phonons alone in r2SCAN, at 300 K gives B2 ScRh (space group Pm-3m) a conduction-electron mean free path at 300 K calculated with r2SCAN plus any correction for spin-orbit interaction of 51.0 nm and a resistivity due to electron-phonon scattering at 300 K of 3.64 micro-ohm cm.
When Ta2AlC (P63/mmc) is measured, the resistivity is 25.6 μΩ cm (ceramic). the Boltzmann equation for a metal (on r2SCAN's electron-phonon coupling, with PBEsol's spin-orbit correction) predicts that Ta2AlC MAX phase (space group P63/mmc) has a conduction-electron mean free path at 300 K calculated with r2SCAN plus any correction for spin-orbit interaction of 9.3 nm, a resistivity due to electron-phonon scattering at 300 K of 16.13 micro-ohm cm, a r2SCAN square-wire resistivity ρ (w = 8 nm, T = 300 K, any SOC correction included) of 19.5 micro-ohm cm, a r2SCAN Drude scattering time τ of electrons at 300 K, including any SOC correction of 12.9 fs, a ρ<sub>max</sub>/ρ<sub>min</sub> over directions (r2SCAN, SOC-corrected where applicable) of 6.98 and a r2SCAN electron-phonon resistivity at 300 K in the lowest-resistivity direction, including any SOC correction of 11.53 micro-ohm cm.
the Boltzmann equation for a metal (on r2SCAN's electron-phonon coupling, with PBEsol's spin-orbit correction) predicts that TaMo7 (space group Immm) has a conduction-electron mean free path at 300 K calculated with r2SCAN plus any correction for spin-orbit interaction of 15.1 nm, a r2SCAN electron-phonon resistivity at 300 K, SOC-corrected where applicable of 6.47 micro-ohm cm, a r2SCAN square-wire resistivity ρ (w = 8 nm, T = 300 K, any SOC correction included) of 15.2 micro-ohm cm, a r2SCAN Drude scattering time τ of electrons at 300 K, including any SOC correction of 15.5 fs, a ρ<sub>max</sub>/ρ<sub>min</sub> over directions (r2SCAN, SOC-corrected where applicable) of 1.28 and a r2SCAN electron-phonon resistivity at 300 K in the lowest-resistivity direction, including any SOC correction of 5.90 micro-ohm cm.
the Boltzmann equation for a metal (on r2SCAN's electron-phonon coupling, with PBEsol's spin-orbit correction) predicts that K3LiAu8 (space group R3m) has a conduction-electron mean free path at 300 K calculated with r2SCAN plus any correction for spin-orbit interaction of 6.5 nm, a r2SCAN electron-phonon resistivity at 300 K, SOC-corrected where applicable of 31.93 micro-ohm cm, a τ<sub>Drude</sub>(300 K) of 7.46 fs, a ρ<sub>max</sub>/ρ<sub>min</sub> over directions (r2SCAN, SOC-corrected where applicable) of 1.21 and a r2SCAN electron-phonon resistivity at 300 K in the lowest-resistivity direction, including any SOC correction of 30.07 micro-ohm cm.
the Boltzmann equation for a metal (on r2SCAN's electron-phonon coupling, with PBEsol's spin-orbit correction) predicts that NiPd<sub>2</sub>Te<sub>2</sub> (space group Ibam) has a conduction-electron mean free path at 300 K calculated with r2SCAN plus any correction for spin-orbit interaction of 4.8 nm, a resistivity due to electron-phonon scattering at 300 K of 42.91 micro-ohm cm, a r2SCAN square-wire resistivity ρ (w = 8 nm, T = 300 K, any SOC correction included) of 53.5 micro-ohm cm, a r2SCAN Drude scattering time τ of electrons at 300 K, including any SOC correction of 9.9 fs, a ρ<sub>max</sub>/ρ<sub>min</sub> over directions (r2SCAN, SOC-corrected where applicable) of 1.22 and a r2SCAN electron-phonon resistivity at 300 K in the lowest-resistivity direction, including any SOC correction of 38.52 micro-ohm cm.
phonons alone in r2SCAN, at 300 K predicts that ScZr4N (space group C2/c) has a conduction-electron mean free path at 300 K calculated with r2SCAN plus any correction for spin-orbit interaction of 1.8 nm and a r2SCAN electron-phonon resistivity at 300 K, SOC-corrected where applicable of 151.52 micro-ohm cm.
the Boltzmann equation for a metal (on r2SCAN's electron-phonon coupling, with PBEsol's spin-orbit correction) gives TaW3 (space group Immm) a conduction-electron mean free path at 300 K calculated with r2SCAN plus any correction for spin-orbit interaction of 25.6 nm, a r2SCAN electron-phonon resistivity at 300 K, SOC-corrected where applicable of 5.02 micro-ohm cm, a r2SCAN square-wire resistivity ρ (w = 8 nm, T = 300 K, any SOC correction included) of 19.7 micro-ohm cm, a τ<sub>Drude</sub>(300 K) of 25.8 fs, a ρ<sub>max</sub>/ρ<sub>min</sub> over directions (r2SCAN, SOC-corrected where applicable) of 1.10 and a r2SCAN electron-phonon resistivity at 300 K in the lowest-resistivity direction, including any SOC correction of 4.83 micro-ohm cm.
phonons alone in r2SCAN, at 300 K gives As<sub>2</sub>Cu<sub>3</sub>K (space group C2/m) a conduction-electron mean free path at 300 K calculated with r2SCAN plus any correction for spin-orbit interaction of 5.4 nm and a r2SCAN electron-phonon resistivity at 300 K, SOC-corrected where applicable of 37.06 micro-ohm cm.